DFT results

bilayer of H-WSTe (S-W-Te from the bottom) on H-WSTe (Te-W-S from the bottom) in AbA BaB stacking, stacking notation starts at the bottom, capitals mark anions | LDA (remark: not checked against measurements) | valence band edge Ev relative to the vacuum above the top surface: -3.794 eV | conduction band edge with respect to the vacuum level above the slab: -3.397 eV
vdW heterobilayer (top layer MgCl2, bottom layer GaS, parallel orientation, AbbA CaB stacking), stacking written from the bottom layer up, anion sites capitalized, lattice mismatch fully accommodated by strain | LDA (remark: not checked against measurements) | valence band edge Ev relative to the vacuum above the top surface: -6.255 eV | conduction band edge with respect to the vacuum level above the slab: -3.881 eV
bilayer of GaSe-type Ga2SSe (Se-Ga-Ga-S from the bottom) on HfS2 in AbC BaaB stacking, stacking written from the bottom layer up, anion sites capitalized, lattice mismatch fully accommodated by strain | LDA (remark: not checked against measurements) | valence band edge Ev relative to the vacuum above the top surface: -6.233 eV | conduction band edge with respect to the vacuum level above the slab: -5.640 eV
a parallel bilayer of GaS in AbbA BccB stacking, at -2% biaxial strain, sites lettered from the bottom, anions in capitals | rev-vdW-DF2 with spin-orbit coupling (remark: not checked against measurements) | valence band edge Ev relative to the upper vacuum level (at fractional position 0.20 along the line from Γ to K): -6.269 eV | fraction of the VBM state localized on layer 1 from the bottom: 49 % | fraction of the VBM state localized on layer 2 from the bottom: 51 % | EC(M) − E_vac,top: -4.024 eV | fraction of the CBM probability density in layer 1 from the bottom: 53 % | fraction of the CBM probability density in layer 2 from the bottom: 47 %
stack of 6 WS2 monolayers in AbA BcB CaC BcB AbA BcB order, stacking notation starts at the bottom, capitals mark anions | r2SCAN+rVV10 (remark: not checked against measurements) | valence band maximum at the Γ point with respect to the top-surface vacuum level: -5.291 eV | fraction of the VBM state localized on layer 1 from the bottom: 3 % | fraction of the VBM state localized on layer 2 from the bottom: 20 % | fraction of the VBM state localized on layer 3 from the bottom: 39 % | fraction of the VBM state localized on layer 4 from the bottom: 27 % | fraction of the VBM state localized on layer 5 from the bottom: 9 %
SnSSe (S-Sn-Se upward) on ZrS2, AbC AcB stacked heterobilayer, stacking written from the bottom layer up, anion sites capitalized, lattice mismatch fully accommodated by strain | optB86b-vdW (remark: not checked against measurements) | valence band edge Ev relative to the vacuum above the top surface: -5.967 eV | conduction band edge with respect to the vacuum level above the slab: -5.195 eV
bilayer of SnSSe (S-Sn-Se from the bottom) on SnSSe (Se-Sn-S from the bottom) in AcB CaB stacking, stacking notation starts at the bottom, capitals mark anions | rev-vdW-DF2 (remark: not checked against measurements) | valence band edge Ev relative to the vacuum above the top surface: -6.176 eV | conduction band edge with respect to the vacuum level above the slab: -5.435 eV
a bilayer of GaSe-type GaInSe2 (Se-Ga-In-Se from the bottom) on SnSe2 in AbC AbbA stacking, sites lettered from the bottom, anions in capitals, strained to a common lattice | LDA (remark: not checked against measurements) | valence band edge Ev relative to the vacuum above the top surface: -6.020 eV | conduction band edge with respect to the vacuum level above the slab: -5.588 eV
1L-HfOI2 in the NbOI2-type phase, relaxed from a polar initial structure | LDA (remark: not checked against measurements; it has no polar well) | valence band edge Ev relative to the vacuum above the top surface: -5.732 eV | conduction band edge with respect to the vacuum level above the slab: -4.728 eV
bilayer of GaSe-type Ga2SeTe (Se-Ga-Ga-Te from the bottom) in AbbA CaaC stacking, stacking notation starts at the bottom, capitals mark anions | LDA (remark: not checked against measurements) | valence band edge Ev relative to the vacuum above the top surface: -4.916 eV | conduction band edge with respect to the vacuum level above the slab: -4.032 eV
bilayer of WSiGeN4 (N-Ge-N-W-N-Si-N from the bottom) on WSi2N4 in AbBcBbA BcCaCcB stacking, stacking written from the bottom layer up, anion sites capitalized, lattice mismatch fully accommodated by strain | LDA (remark: not checked against measurements) | valence band edge Ev relative to the vacuum above the top surface: -4.568 eV | conduction band edge with respect to the vacuum level above the slab: -3.408 eV
monolayer Ga2SSe2 in the α-In2Se3 structure with atomic sequence S–Ga–Se–Ga–Se from bottom to top, initialized polar with the tetrahedrally coordinated metal underneath the octahedrally coordinated one, then relaxed | LDA (remark: not checked against measurements) | valence band edge Ev relative to the vacuum above the top surface: -6.010 eV | conduction band edge with respect to the vacuum level above the slab: -5.354 eV
6-layer stack of BN in Ab Bc Ca Bc Ca Bc stacking, stacking notation starts at the bottom, capitals mark anions | LDA (remark: not checked against measurements) | valence band edge Ev relative to the vacuum above the top surface: -5.989 eV | conduction band edge with respect to the vacuum level above the slab: -1.979 eV
bilayer of ZrSSe (Se-Zr-S from the bottom) on ZrSSe (S-Zr-Se from the bottom) in AbC AbC stacking, stacking notation starts at the bottom, capitals mark anions | LDA (remark: not checked against measurements) | valence band edge Ev relative to the vacuum above the top surface: -5.860 eV | conduction band edge with respect to the vacuum level above the slab: -5.456 eV
bilayer of GaSe-type Ga2SSe (S-Ga-Ga-Se from the bottom) on ZrS2 in AbC BaaB stacking, stacking written from the bottom layer up, anion sites capitalized, lattice mismatch fully accommodated by strain | r2SCAN+rVV10 (remark: not checked against measurements) | valence band edge Ev relative to the upper vacuum level (at fractional position 0.17 along the line from Γ to K): -6.059 eV | fraction of the VBM state localized on layer 1 from the bottom: 10 % | fraction of the VBM state localized on layer 2 from the bottom: 90 % | EC(M) − E_vac,top: -5.099 eV | fraction of the CBM probability density in layer 1 from the bottom: 99 % | fraction of the CBM probability density in layer 2 from the bottom: 1 %
ZrSSe (S-Zr-Se upward) on ZrS2, AbC BaC stacked heterobilayer, stacking written from the bottom layer up, anion sites capitalized, lattice mismatch fully accommodated by strain | rev-vdW-DF2 with spin-orbit coupling (remark: not checked against measurements) | valence band maximum at the Γ point with respect to the top-surface vacuum level: -5.834 eV | fraction of the VBM state localized on layer 1 from the bottom: 0.00 % | fraction of the VBM state localized on layer 2 from the bottom: 100 % | EC(M) − E_vac,top: -5.499 eV | fraction of the CBM probability density in layer 1 from the bottom: 99 % | fraction of the CBM probability density in layer 2 from the bottom: 1 %
monolayer PtS2 supported by a polar CuGaP2Se6 monolayer, √3×√3 overlayer rotated by 30° on a 1×1 polar layer strained to match it, the polar layer's out-of-plane polarization pointing away from PtS2, which sits on the face lacking Cu | r2SCAN+rVV10 (remark: not checked against measurements; the polarity is only the starting one, as the polar layer doesn't keep both) | valence band edge with respect to the vacuum above, at K of the supercell's folded zone: -5.410 eV | fraction of the VBM state localized on layer 1 from the bottom: 99 % | fraction of the VBM state localized on layer 2 from the bottom: 1 % | conduction band minimum relative to the vacuum above (at 0.67 of the way from Γ to K in the supercell's folded zone): -4.632 eV | fraction of the CBM probability density in layer 1 from the bottom: 5 % | fraction of the CBM probability density in layer 2 from the bottom: 95 %
monolayer HfSe2 supported by a polar CuBiP2Se6 monolayer, √3×√3 overlayer rotated by 30° on a 1×1 polar layer strained to match it, the polar layer's out-of-plane polarization pointing away from HfSe2, which sits on the face lacking Cu | r2SCAN+rVV10 (remark: not checked against measurements) | E_VBM referred to the vacuum level above, at Γ after zone folding into the supercell BZ: -5.918 eV | fraction of the VBM state localized on layer 1 from the bottom: 2 % | fraction of the VBM state localized on layer 2 from the bottom: 98 % | EC − E_vac,top at M (supercell folded Brillouin zone): -4.969 eV | fraction of the CBM probability density in layer 1 from the bottom: 2 % | fraction of the CBM probability density in layer 2 from the bottom: 98 %
bilayer of α-In2Se3-type Ga2Te3 (fourfold side down) on α-In2Se3-type Ga2Te3 (fourfold side up) in AcBbA CbBaC stacking, stacking notation starts at the bottom, capitals mark anions | rev-vdW-DF2 (remark: not checked against measurements; rough, as the gap is nearly or fully closed; a layer's own planes slip at some shifts, so it may keep its form only by symmetry) | valence band edge Ev relative to the vacuum above the top surface: -5.258 eV | conduction band edge with respect to the vacuum level above the slab: -5.207 eV
CuAlP2Se6 monolayer with the CuInP2S6 prototype structure, upward-pointing dipole, relaxed from a polar starting structure | LDA (remark: not checked against measurements; another form is lower than the polar one) | valence band edge Ev relative to the vacuum above the top surface: -5.466 eV | conduction band edge with respect to the vacuum level above the slab: -4.015 eV
In2S3/In2S3 bilayer with α-In2Se3-type layers, sixfold sides facing each other and stacking sequence AbBcA BaCcB, biaxial strain of -4%, stacking sequence read from the bottom up, capital letters denote anions | LDA (remark: not checked against measurements; a layer's own planes slip at some shifts, so it may keep its form only by symmetry) | valence band edge Ev relative to the vacuum above the top surface: -5.251 eV | conduction band edge with respect to the vacuum level above the slab: -4.308 eV
bilayer of GaSe-type GaInSe2 (Se-Ga-In-Se from the bottom) on ZrSe2 in AbC AbbA stacking, stacking written from the bottom layer up, anion sites capitalized, lattice mismatch fully accommodated by strain | optB86b-vdW (remark: not checked against measurements) | valence band edge Ev relative to the vacuum above the top surface: -6.042 eV | conduction band edge with respect to the vacuum level above the slab: -5.493 eV
a parallel bilayer of MoGe2N4 in AbBcBbA BcCaCcB stacking, sites lettered from the bottom, anions in capitals | r2SCAN+rVV10 (remark: not checked against measurements) | valence band maximum at the Γ point with respect to the top-surface vacuum level: -5.427 eV | fraction of the VBM state localized on layer 1 from the bottom: 76 % | fraction of the VBM state localized on layer 2 from the bottom: 24 % | CBM at K vs. vacuum (top surface): -4.497 eV | fraction of the CBM probability density in layer 1 from the bottom: 0.00 % | fraction of the CBM probability density in layer 2 from the bottom: 100 %
bilayer of GaSe-type GaInS2 (S-In-Ga-S from the bottom) on HfSe2 in AbC BccB stacking, stacking written from the bottom layer up, anion sites capitalized, lattice mismatch fully accommodated by strain | r2SCAN+rVV10 (remark: not checked against measurements) | valence band maximum at the Γ point with respect to the top-surface vacuum level: -5.505 eV | fraction of the VBM state localized on layer 1 from the bottom: 100 % | fraction of the VBM state localized on layer 2 from the bottom: 0.00 % | EC(M) − E_vac,top: -4.653 eV | fraction of the CBM probability density in layer 1 from the bottom: 99 % | fraction of the CBM probability density in layer 2 from the bottom: 1 %
ZrSSe/GaSe van der Waals bilayer in AbbA BaC stacking, upper ZrSSe layer with Se facing GaSe, S facing vacuum and Zr in between, stacking written from the bottom layer up, anion sites capitalized, lattice mismatch fully accommodated by strain | HSE06 on r2SCAN+rVV10 geometries (remark: not checked against measurements) | valence band edge Ev relative to the upper vacuum level (at fractional position 0.18 along the line from Γ to K): -6.153 eV | fraction of the VBM state localized on layer 1 from the bottom: 88 % | fraction of the VBM state localized on layer 2 from the bottom: 12 % | EC(M) − E_vac,top: -4.947 eV | fraction of the CBM probability density in layer 1 from the bottom: 0.00 % | fraction of the CBM probability density in layer 2 from the bottom: 100 %
antiparallel AbbA CbbC stacking of bilayer GaSe-prototype AlS, stacking notation starts at the bottom, capitals mark anions | rev-vdW-DF2 (remark: not checked against measurements) | valence band edge Ev relative to the vacuum above the top surface: -6.202 eV | conduction band edge with respect to the vacuum level above the slab: -4.332 eV
parallel AbC BccB stacking of a GaSe-prototype InS layer on a ZrSe2 layer, stacking written from the bottom layer up, anion sites capitalized, lattice mismatch fully accommodated by strain | rev-vdW-DF2 with spin-orbit coupling (remark: not checked against measurements) | valence band maximum at the Γ point with respect to the top-surface vacuum level: -5.770 eV | fraction of the VBM state localized on layer 1 from the bottom: 100 % | fraction of the VBM state localized on layer 2 from the bottom: 0.00 % | EC(M) − E_vac,top: -5.351 eV | fraction of the CBM probability density in layer 1 from the bottom: 99 % | fraction of the CBM probability density in layer 2 from the bottom: 1 %
bilayer of α-In2Se3-type Al2Te3 (fourfold side down) in AbBcA BcCaB stacking, stacking notation starts at the bottom, capitals mark anions | rev-vdW-DF2 with spin-orbit coupling (remark: not checked against measurements; rough, as the gap is nearly or fully closed) | valence band maximum at the Γ point with respect to the top-surface vacuum level: -5.639 eV | fraction of the VBM state localized on layer 1 from the bottom: 0.00 % | fraction of the VBM state localized on layer 2 from the bottom: 100 % | conduction band edge at a fraction 0.91 of the Γ→M path, referenced to the vacuum level above the slab: -5.628 eV | fraction of the CBM probability density in layer 1 from the bottom: 95 % | fraction of the CBM probability density in layer 2 from the bottom: 5 %
single-layer H-MoTe2 atop polar single-layer CuGaP2Se6, √3×√3 on 1×1 cells, rotated by 30°, the polar layer strained to fit, the polar layer's dipole towards H-MoTe2, which lies on its side with the Cu | HSE06 on r2SCAN+rVV10 geometries (remark: not checked against measurements; the polarity is only the starting one, as the polar layer doesn't keep both) | E_VBM referred to the vacuum level above, at Γ after zone folding into the supercell BZ: -5.226 eV | fraction of the VBM state localized on layer 1 from the bottom: 0.00 % | fraction of the VBM state localized on layer 2 from the bottom: 100 % | conduction band minimum relative to the vacuum above (at K in the supercell's folded zone): -3.944 eV | fraction of the CBM probability density in layer 1 from the bottom: 96 % | fraction of the CBM probability density in layer 2 from the bottom: 4 %
a bilayer of MoSiGeN4 (N-Si-N-Mo-N-Ge-N from the bottom) in AbBcBbA BaAcAaB stacking, sites lettered from the bottom, anions in capitals | rev-vdW-DF2 with spin-orbit coupling (remark: not checked against measurements) | valence band maximum at the Γ point with respect to the top-surface vacuum level: -5.943 eV | fraction of the VBM state localized on layer 1 from the bottom: 2 % | fraction of the VBM state localized on layer 2 from the bottom: 98 % | CBM at K vs. vacuum (top surface): -5.195 eV | fraction of the CBM probability density in layer 1 from the bottom: 100 % | fraction of the CBM probability density in layer 2 from the bottom: 0.00 %
bilayer of GaSe-type GaInS2 (S-In-Ga-S from the bottom) on ZrS2 in AbC AccA stacking, stacking written from the bottom layer up, anion sites capitalized, lattice mismatch fully accommodated by strain | r2SCAN+rVV10 (remark: not checked against measurements) | valence band edge Ev relative to the upper vacuum level (at fractional position 0.21 along the line from Γ to K): -6.270 eV | fraction of the VBM state localized on layer 1 from the bottom: 26 % | fraction of the VBM state localized on layer 2 from the bottom: 74 % | EC(M) − E_vac,top: -4.858 eV | fraction of the CBM probability density in layer 1 from the bottom: 99 % | fraction of the CBM probability density in layer 2 from the bottom: 1 %
single-layer AlGaS2Se with the α-In2Se3 structure, layer sequence S–Al–Se–Ga–S from the bottom, reversed polarity (4-fold metal at top), cell clamped to the polar one (4-fold metal at bottom) | HSE06 on r2SCAN+rVV10 geometries (remark: not checked against measurements) | valence band maximum at 0.12 of the way from Γ to M relative to the upper vacuum level: -5.428 eV | Γ-point CB edge position vs. top vacuum level: -3.274 eV